GFN1-xTB (tight binding) run on SnPb₅Te₆ (P3̄m1) (remark: without LO-TO splitting) finished: top optical phonon = 191 cm-1
HSE06+D3(BJ) run on TiF (R3̄m) (remark: without LO-TO splitting) finished: top optical phonon = 570 cm-1
PET-MAD-S 1.6 (machine-learned potential) run on ordered Sc₀.₅Ga₀.₅N (P3m1) (remark: without LO-TO splitting) finished: top optical phonon = 644 cm-1
PET-OMAD-S (machine-learned potential) run on W₂Y₂Se₉ (P1̄) (remark: without LO-TO splitting) finished: top optical phonon = 301 cm-1